Simulation summary

Q: What does LAK on r²SCAN geometries give for an O atom (bonded to 1 In and 2 Ga; to 1 In, 2 Ga and 1 Zn without the defect; 3.47 Å from the defect) at interstitial H (charge -1; as H on metal; nearest metals In at 1.8 Å, In at 2.0 Å, Ga at 2.8 Å, Zn at 3.3 Å and Zn at 3.4 Å) in amorphous In-Ga-Zn-O (In:Ga:Zn = 4:2:3) (remark: such values missed their lab check; a learned potential made the glass; usually not the lowest form at this charge; includes a lasting rearrangement of the glass)?
A: The quadrupole coupling C_Q of ¹⁷O is -2.99 MHz.